{"compound": "AsCaPt2", "space_group": "#194", "method": "r²SCAN+rVV10", "density [g/cc]": 11.00, "cohesive energy E_c [eV atom⁻¹]": 5.07, "DOS at E_F [per eV per atom]": 0.52}
{"compound": "CoO(OH)", "space_group": "Pnnm", "method": "r2SCAN meta-GGA", "density [g/cc]": 5.02, "energy above the convex hull of competing phases [meV per atom]": -21, "cohesive energy E_c [eV atom⁻¹]": 4.43, "experimental value": "CoO(OH) (R-3m): density = 4.72 g/cm³"}
{"compound": "In8NiZr2", "space_group": "#123", "method": "r2SCAN meta-GGA", "density [g/cc]": 8.14, "cohesive energy E_c [eV atom⁻¹]": 3.46, "DOS at E_F [per eV per atom]": 0.41}
{"compound": "YAlO3", "space_group": "I4/mcm", "method": "r2SCAN meta-GGA", "density [g/cc]": 5.42, "cohesive energy E_c [eV atom⁻¹]": 6.84, "experimental value": "YAlO3 (orthorhombic, Pnma): density = 5.35 g/cm³ (single crystal, undoped)"}
{"compound": "La3Se3Sn", "space_group": "#129", "method": "r²SCAN+rVV10", "density [g/cc]": 6.43, "energy above the convex hull of competing phases [meV per atom]": -8, "cohesive energy E_c [eV atom⁻¹]": 5.45, "DOS at E_F [per eV per atom]": 0.32}
{"compound": "BaCu4LaO8", "space_group": "#47", "method": "r2SCAN meta-GGA", "density [g/cc]": 5.37, "energy above the convex hull of competing phases [meV per atom]": 29, "cohesive energy E_c [eV atom⁻¹]": 4.78, "DOS at E_F [per eV per atom]": 0.21}
{"compound": "ZrTiTe4", "space_group": "C2/m", "method": "r²SCAN+rVV10", "density [g/cc]": 6.17, "energy above the convex hull of competing phases [meV per atom]": 16, "cohesive energy E_c [eV atom⁻¹]": 4.41, "DOS at E_F [per eV per atom]": 0.32}
{"compound": "MgPt2Sm2", "space_group": "#127", "method": "r2SCAN meta-GGA", "density [g/cc]": 10.35, "energy above the convex hull of competing phases [meV per atom]": 41, "DOS at E_F [per eV per atom]": 0.67}
{"compound": "Br5IrS", "space_group": "#2", "method": "r²SCAN+rVV10", "density [g/cc]": 5.07, "energy above the convex hull of competing phases [meV per atom]": 5, "cohesive energy E_c [eV atom⁻¹]": 2.84}
{"compound": "C2CaO6Zn", "space_group": "#155", "method": "r2SCAN meta-GGA", "density [g/cc]": 3.43, "energy above the convex hull of competing phases [meV per atom]": 41, "cohesive energy E_c [eV atom⁻¹]": 5.55, "experimental value": "C2CaO6Zn (minrecordite, R-3): density = 3.45 g/cm³"}
{"compound": "Ti3AlN", "space_group": "Pm-3m", "method": "GGA-PBE", "density [g/cc]": 4.36, "energy above the convex hull of competing phases [meV per atom]": 38, "cohesive energy E_c [eV atom⁻¹]": 5.86, "DOS at E_F [per eV per atom]": 0.81}
{"compound": "K3Ta(O2)4", "space_group": "I-42m", "method": "r2SCAN meta-GGA", "density [g/cc]": 3.93, "energy above the convex hull of competing phases [meV per atom]": 122, "cohesive energy E_c [eV atom⁻¹]": 4.34}
{"compound": "Ag2BaIn2", "space_group": "#139", "method": "GGA-PBE", "density [g/cc]": 6.85, "energy above the convex hull of competing phases [meV per atom]": 13, "cohesive energy E_c [eV atom⁻¹]": 2.61, "DOS at E_F [per eV per atom]": 0.51}
{"compound": "CuF2", "space_group": "#61", "method": "r²SCAN+D4", "density [g/cc]": 5.20, "energy above the convex hull of competing phases [meV per atom]": 10, "experimental value": "CuF2 (P21/c): density = 4.85 g/cm³"}
{"compound": "C3Hf2STi2", "space_group": "#194", "method": "r2SCAN meta-GGA", "density [g/cc]": 8.63, "energy above the convex hull of competing phases [meV per atom]": 17, "cohesive energy E_c [eV atom⁻¹]": 7.23, "DOS at E_F [per eV per atom]": 0.30}
{"compound": "Cl7CsMo2", "space_group": "#11", "method": "r2SCAN meta-GGA", "density [g/cc]": 3.33, "cohesive energy E_c [eV atom⁻¹]": 3.53}